Simulation summary

LC-ωPBE-D3(BJ)/SMD//B3LYP-D4 with no outer waters run on aqueous conversion of [SiO(H2SiO4)(H3SiO4)(OH)]²⁻ (tetrahedral, singlet, ligand bound by 2 O, protonated at O ×5) to [Si(H2SiO4)2(OH)2]²⁻ (tetrahedral, singlet, ligand bound by 2 O, protonated at O ×4), balanced by liquid water; ligand, in any protonation state: silicate (remark: not checked against measurements) finished: ΔG° at 25 °C = 9.7 kJ/mol
ωB97M-V/SMD//B3LYP-D4 with no outer waters run on aqueous conversion of [Ga(C2H7O7P2)(H2O)4]²⁺ (octahedral, singlet, ligand bound by 2 phosphoryl O, protonated at alcohol O and phosphoryl O ×3) to [Ga(C2H7O7P2)(H2O)5]²⁺ (octahedral, singlet, ligand bound by 1 phosphoryl O, protonated at alcohol O and phosphoryl O ×3), balanced by liquid water; ligand, in any protonation state: 1-hydroxyethane-1,1-diphosphonate (remark: not checked against measurements) finished: ΔG° at 25 °C = 11.6 kJ/mol
r²SCAN-D4/SMD//B3LYP-D4 with no outer waters run on aqueous conversion of [Cu(CH5N)(H2O)3]⁺ (roughly seesaw, singlet, ligand bound by 1 amine N) to [Cu(CH5N)(H2O)2]⁺ (T-shaped, singlet, ligand bound by 1 amine N), balanced by liquid water; ligand, in any protonation state: methylamine (remark: not checked against measurements) finished: ΔG° at 25 °C = -6.9 kJ/mol
PBE0-D3(BJ)/SMD//B3LYP-D4 with no outer waters run on aqueous conversion of [CoF(H2O)5]²⁺ (octahedral, singlet) to [CoF(H2O)5]²⁺ (octahedral, quintet) (remark: not checked against measurements) finished: ΔG° at 25 °C = -20.4 kJ/mol
r²SCAN-D4/SMD//B3LYP-D4 with no outer waters run on the aqueous conversion of [Al(C2H4NO2)2(H2O)2]⁺ (octahedral, singlet, ligand bound by 2 amine N and 2 carboxyl O) to [Al(C2H4NO2)(C2H5NO2)(OH)(H2O)2]⁺ (octahedral, singlet, ligand bound by 1 amine N and 2 carboxyl O, protonated at amine N), balanced by liquid water; ligand, in any protonation state: glycinate (remark: not checked against measurements) finished: ΔG° at 25 °C = 9.5 kJ/mol
ωB97M-V/SMD//B3LYP-D4 with no outer waters run on the aqueous conversion of [Ta(HPO4)(OH)4(H2O)]⁻ (octahedral, singlet, ligand bound by 1 phosphoryl O, protonated at phosphoryl O) to [Ta(H2PO4)(OH)5]⁻ (octahedral, singlet, ligand bound by 1 phosphoryl O, protonated at phosphoryl O ×2), balanced by liquid water; ligand, in any protonation state: phosphate (remark: not checked against measurements) finished: ΔG° at 25 °C = 2.6 kJ/mol
PBE0-D3(BJ)/SMD//B3LYP-D4 with no outer waters run on aqueous conversion of [Ru(C3H6NO2)(H2O)4]²⁺ (octahedral, doublet, ligand bound by 1 amine N and 1 carboxyl O) to [Ru(C3H7NO2)(OH)(H2O)4]²⁺ (octahedral, doublet, ligand bound by 1 carboxyl O, protonated at amine N), balanced by liquid water; ligand, in any protonation state: β-alaninate (remark: not checked against measurements) finished: ΔG° at 25 °C = 14.6 kJ/mol
r²SCAN-D4/SMD//B3LYP-D4 with no outer waters run on aqueous conversion of [Cu(NH2OH)2(H2O)]⁺ (T-shaped, singlet, ligand bound by 2 amine N, protonated at O on N ×2) to [Cu(NH2OH)2]⁺ (linear, singlet, ligand bound by 2 amine N, protonated at O on N ×2), balanced by liquid water; ligand, in any protonation state: hydroxylamine (remark: not checked against measurements) finished: ΔG° at 25 °C = 9.7 kJ/mol
LC-ωPBE-D3(BJ)/SMD//B3LYP-D4 with no outer waters run on aqueous conversion of [CeF3(OH)]⁻ (tetrahedral, doublet) to [CeF3(OH)(H2O)]⁻ (trigonal bipyramidal, doublet), stoichiometry completed with H₂O(l) (remark: not checked against measurements) finished: ΔG° at 25 °C = 7.2 kJ/mol
ωB97M-V/SMD//B3LYP-D4 with no outer waters run on conversion of singlet distorted octahedral [SnCl(OH)3(H2O)2] to singlet trigonal bipyramidal [SnCl(OH)3(H2O)] in aqueous solution, stoichiometry completed with H₂O(l) (remark: not checked against measurements) finished: ΔG° at 25 °C = 4.6 kJ/mol
r²SCAN-D4/SMD//B3LYP-D4 with no outer waters run on aqueous conversion of [Al(HCO3)(OH)(H2O)4]⁺ (octahedral, singlet, ligand bound by 1 O, protonated at O) to [Al(CO3)(H2O)4]⁺ (octahedral, singlet, ligand bound by 2 O), balanced by liquid water; ligand, in any protonation state: carbonate (remark: not checked against measurements) finished: ΔG° at 25 °C = 17.5 kJ/mol
ωB97M-V/SMD//B3LYP-D4 with no outer waters run on the aqueous conversion of [Cu(C4H4O5)(H2O)5] (octahedral, doublet, ligand bound by 1 carboxyl O, protonated at alcohol O) to [Cu(C4H4O5)(H2O)3] (octahedral, doublet, ligand bound by 1 alcohol OH and 2 carboxyl O, protonated at coordinated alcohol O), balanced by liquid water; ligand, in any protonation state: L-malate (remark: not checked against measurements) finished: ΔG° at 25 °C = -18.1 kJ/mol
PBE0-D3(BJ)/SMD//B3LYP-D4 with no outer waters run on aqueous conversion of [Ru(OH)4(H2O)2] (octahedral, triplet) to [Ru(OH)4(H2O)] (trigonal bipyramidal, singlet), stoichiometry completed with H₂O(l) (remark: not checked against measurements) finished: ΔG° at 25 °C = -0.7 kJ/mol
PBE0-D3(BJ)/SMD//B3LYP-D4 with no outer waters run on aqueous conversion of [Fe(C7H6N2)(OH)(H2O)4]²⁺ (octahedral, sextet, ligand bound by 1 ring N, protonated at ring N) to [Fe(C7H6N2)(OH)(H2O)3]²⁺ (trigonal bipyramidal, sextet, ligand bound by 1 ring N, protonated at ring N), balanced by liquid water; ligand, in any protonation state: benzimidazole (remark: not checked against measurements) finished: ΔG° at 25 °C = 14.3 kJ/mol
r²SCAN-D4/SMD//B3LYP-D4 with no outer waters run on aqueous conversion of [RuOF5]⁻ (octahedral, singlet) to [RuOF5]⁻ (octahedral, triplet) (remark: not checked against measurements; a closed shell was kept, though an open one is lower) finished: ΔG° at 25 °C = -16.1 kJ/mol
r²SCAN-D4/SMD//B3LYP-D4 with no outer waters run on aqueous conversion of [Hf(C2H5O2)(OH)3(H2O)] (distorted octahedral, singlet, ligand bound by 1 alcohol O and 1 alcohol OH, protonated at coordinated alcohol O) to [Hf(C2H5O2)(OH)3(H2O)2] (octahedral, singlet, ligand bound by 1 alcohol O, protonated at alcohol O), balanced by liquid water; ligand, in any protonation state: ethylene glycol (remark: not checked against measurements) finished: ΔG° at 25 °C = 4.4 kJ/mol
LC-ωPBE-D3(BJ)/SMD//B3LYP-D4 with no outer waters run on the aqueous conversion of [B(H2PO4)(OH)2] (trigonal planar, singlet, ligand bound by 1 phosphoryl O, protonated at phosphoryl O ×2) to [B(H2PO4)(OH)2(H2O)] (tetrahedral, singlet, ligand bound by 1 phosphoryl O, protonated at phosphoryl O ×2), balanced by liquid water; ligand, in any protonation state: phosphate (remark: not checked against measurements) finished: ΔG° at 25 °C = 24.6 kJ/mol
r²SCAN-D4/SMD//B3LYP-D4 with no outer waters run on the aqueous conversion of [In(CHN4)(H2O)5]²⁺ (octahedral, singlet, ligand bound by 1 ring N) to [In(CH2N4)(OH)(H2O)4]²⁺ (octahedral, singlet, ligand bound by 1 ring N, protonated at ring N), balanced by liquid water; ligand, in any protonation state: tetrazolate (remark: not checked against measurements) finished: ΔG° at 25 °C = 5.8 kJ/mol
ωB97M-V/SMD//B3LYP-D4 with no outer waters run on aqueous conversion of [Si(C3H3O4)(OH)3] (tetrahedral, singlet, ligand bound by 1 carboxyl O, protonated at carboxyl O) to [Si(C3H2O4)(OH)2] (tetrahedral, singlet, ligand bound by 2 carboxyl O), balanced by liquid water; ligand, in any protonation state: malonate (remark: not checked against measurements) finished: ΔG° at 25 °C = 14.4 kJ/mol
LC-ωPBE-D3(BJ)/SMD//B3LYP-D4 with no outer waters run on aqueous conversion of [Cu(S2O3)(H2O)3]⁻ (roughly seesaw, singlet, ligand bound by 1 S) to [Cu(S2O3)(H2O)2]⁻ (T-shaped, singlet, ligand bound by 1 S), balanced by liquid water; ligand, in any protonation state: thiosulfate (remark: not checked against measurements) finished: ΔG° at 25 °C = -7.2 kJ/mol
ωB97M-V/SMD//B3LYP-D4 with 12 explicit outer waters and a learned potential's vibrations run on aqueous conversion of [FeF3(OH)(H2O)2]²⁻ (octahedral, quintet) to [FeF3(OH)]²⁻ (tetrahedral, quintet), stoichiometry completed with H₂O(l) (remark: not checked against measurements; unsure by about 10 kJ/mol) finished: ΔG° at 25 °C = 40.0 kJ/mol
ωB97M-V/SMD//B3LYP-D4 with no outer waters run on aqueous conversion of [Co(C2O4)(H2O)4]⁺ (octahedral, singlet, ligand bound by 2 carboxyl O) to [Co(C2HO4)(OH)(H2O)3]⁺ (octahedral, quintet, ligand bound by 2 carboxyl O, protonated at carboxyl O), balanced by liquid water; ligand, in any protonation state: oxalate (remark: not checked against measurements) finished: ΔG° at 25 °C = 51.3 kJ/mol
PBE0-D3(BJ)/SMD//B3LYP-D4 with no outer waters run on the aqueous conversion of [Cu(C6H4O2)2]²⁻ (square planar, doublet, ligand bound by 4 phenolic O) to [Cu(C6H4O2)(C6H5O2)(OH)]²⁻ (square planar, doublet, ligand bound by 3 phenolic O, protonated at phenolic O), balanced by liquid water; ligand, in any protonation state: catecholate (remark: not checked against measurements) finished: ΔG° at 25 °C = 36.1 kJ/mol
LC-ωPBE-D3(BJ)/SMD//B3LYP-D4 with no outer waters run on aqueous conversion of [Ni(HPO4)(H2O)5] (octahedral, triplet, ligand bound by 1 phosphoryl O, protonated at phosphoryl O) to [Ni(HPO4)(H2O)4] (octahedral, triplet, ligand bound by 2 phosphoryl O, protonated at phosphoryl O), balanced by liquid water; ligand, in any protonation state: phosphate (remark: not checked against measurements) finished: ΔG° at 25 °C = 12.4 kJ/mol
r²SCAN-D4/SMD//B3LYP-D4 with no outer waters run on aqueous conversion of [Hg(OH)2(H2O)] (T-shaped, singlet) to [Hg(OH)2] (linear, singlet), stoichiometry completed with H₂O(l) (remark: not checked against measurements) finished: ΔG° at 25 °C = -6.7 kJ/mol
ωB97M-V/SMD//B3LYP-D4 with no outer waters run on aqueous conversion of [Cd(C6H5N3)(H2O)5]²⁺ (octahedral, singlet, ligand bound by 1 ring N, protonated at ring N) to [Cd(C6H5N3)(H2O)6]²⁺ (pentagonal bipyramidal, singlet, ligand bound by 1 ring N, protonated at ring N), balanced by liquid water; ligand, in any protonation state: benzotriazole (remark: not checked against measurements) finished: ΔG° at 25 °C = 14.8 kJ/mol
PBE0-D3(BJ)/SMD//B3LYP-D4 with no outer waters run on aqueous conversion of [Zr(O2)(OH)2(H2O)2] (roughly trigonal prismatic, singlet, ligand bound by 2 O) to [Zr(HO2)(OH)3(H2O)2] (octahedral, singlet, ligand bound by 1 O, protonated at O), balanced by liquid water; ligand, in any protonation state: peroxide (remark: not checked against measurements) finished: ΔG° at 25 °C = 19.3 kJ/mol
ωB97M-V/SMD//B3LYP-D4 with no outer waters run on the aqueous conversion of [CeF(H2O)7]³⁺ (square antiprismatic, singlet) to [CeF(H2O)6]³⁺ (pentagonal bipyramidal, singlet), balanced by liquid water (remark: not checked against measurements) finished: ΔG° at 25 °C = 14.9 kJ/mol
ωB97M-V/SMD//B3LYP-D4 with no outer waters run on aqueous conversion of [Co(C2F3O2)(H2O)5]⁺ (octahedral, quartet, ligand bound by 1 carboxyl O) to [Co(C2F3O2)(H2O)4]⁺ (octahedral, quartet, ligand bound by 2 carboxyl O), balanced by liquid water; ligand, in any protonation state: trifluoroacetate (remark: not checked against measurements) finished: ΔG° at 25 °C = 8.7 kJ/mol
PBE0-D3(BJ)/SMD//B3LYP-D4 with no outer waters run on aqueous conversion of [Co(C2H7NO)2(H2O)2]²⁺ (octahedral, quartet, ligand bound by 2 alcohol OH and 2 amine N, protonated at coordinated alcohol O ×2) to [Co(C2H7NO)2(H2O)4]²⁺ (octahedral, quartet, ligand bound by 2 amine N, protonated at alcohol O ×2), balanced by liquid water; ligand, in any protonation state: ethanolamine (remark: not checked against measurements) finished: ΔG° at 25 °C = 40.9 kJ/mol
ωB97M-V/SMD//B3LYP-D4 with no outer waters run on aqueous conversion of [Ba(H3SiO4)(H2O)7]⁺ (dodecahedral, singlet, ligand bound by 1 OH, protonated at O ×2 and coordinated O) to [Ba(H3SiO4)(H2O)8]⁺ (capped square antiprismatic, singlet, ligand bound by 1 OH, protonated at O ×2 and coordinated O), balanced by liquid water; ligand, in any protonation state: silicate (remark: not checked against measurements) finished: ΔG° at 25 °C = 5.9 kJ/mol
PBE0-D3(BJ)/SMD//B3LYP-D4 with no outer waters run on the aqueous conversion of [Fe(OH)3(H2O)3] (distorted octahedral, sextet) to [Fe(OH)3(H2O)] (tetrahedral, sextet), balanced by liquid water (remark: not checked against measurements) finished: ΔG° at 25 °C = -24.7 kJ/mol